Simulation summary

Q: What does HSE give for MgNiGaO4 (Imma) (+1% biaxial strain in the (100) plane)?
A: The magnetic moment is 0.14 μB/atom.

Task: estimate the HISS result for WV<sub>2</sub>SnS<sub>8</sub> (#10).
Answer: magnetic moment 0.33 μB/atom

Task: estimate the MS-B86bl result for Mo<sub>3</sub>VS<sub>8</sub> (#187) (biaxially strained by +1.5% in the (0001) plane).
Answer: magnetic moment 0.08 μB/atom

Task: estimate the HISS result for CoPt7 (Fm-3m) (remark: doubtful).
Answer: magnetic moment 0.67 μB/atom

Q: What does LDA (VWN) give for NpRh2Ge2 (I4/mmm)?
A: The magnetic moment is 0.82 μB/atom.

Task: estimate the SOGGA result for Hf<sub>3</sub>FeIr<sub>2</sub> (#123) (remark: doubtful).
Answer: magnetic moment 0.13 μB/atom

Task: estimate the GGA-PBEsol result for NaSmSe2 (R-3m).
Answer: magnetic moment 1.25 μB/atom

Q: What does PBEsol+SOC give for BaCrPO<sub>6</sub> (#149)?
A: The magnetic moment is 0.11 μB/atom.